Calculated properties

crystal; space group; system; theory; remark; result; expt.
Al3InP2Sb2; #160; +1.5% (0001) biaxial strain, out-of-plane dimension fixed; r²SCAN+D4+SOC; -; "energy relative to the unstrained structure 5.641 meV atom⁻¹; average of the two in-plane principal stresses (tension taken as positive) 2.256 GPa"; -
CdHg4SeTe4; #160; (11-20) in-plane biaxial strain of +3%; r²SCAN; -; ε_⊥ (normal to the (11-20) plane) -2.606 %; -
Co2GaGe; Fm-3m; +3% biaxial strain in the (001) plane; r²SCAN; without LO-TO splitting; maximum zone-center phonon frequency (no LO-TO splitting) 215 cm⁻¹; -
CsScTe2; #166; -; SevenNet-l3i5 (machine-learned potential); without LO-TO splitting; maximum zone-center phonon frequency (no LO-TO splitting) 221 cm⁻¹; -
Co3GeIrSi3; #146; -; r²SCAN+rVV10; -; ΔH_f -0.4 eV per atom; -
Ag2BaSSiTe3; #8; -; r²SCAN+rVV10; -; orientationally averaged effective hole mass (harmonic average) 0.398 m₀; -
BaMg2O3; #71; -2.25% (010) biaxial strain, out-of-plane dimension fixed; HSEsol; -; calculated E_g (direct) 4.996 eV; -
C2NbV; #187; at the lattice parameters of TaNbC2; r²SCAN; -; "lowest zone-center optical phonon frequency (negative if imaginary) 237.5 cm⁻¹; phonon contribution to the basal-plane electrical resistivity at 300 K 52.95 uOhm cm; phonon-induced electrical resistivity in the c direction at 300 K 24.29 uOhm cm; λ_e-ph 1.153; 300 K electron mean free path 2.820 nm"; -
SrPtO3; P6322; -; GGA-PBEsol; -; average volume per atom 15 Å³ per atom; -
AgNCO; P21/m; -; rVV10; -; ΔH_f -0.3 eV per atom; formation enthalpy -88.3 kJ/mol, or -0.229 eV/atom (298.15 K)
Cd5MgTe6; #156; -; PET-OMAD-S+D3(BJ) (machine-learned potential); -; average volume per atom 33 Å³ per atom; -
MgO7Zn6; #160; -; PBEsol+D3(BJ); doubtful: it includes the strain energy of another functional's geometry; ΔH_f -1.7 eV per atom; -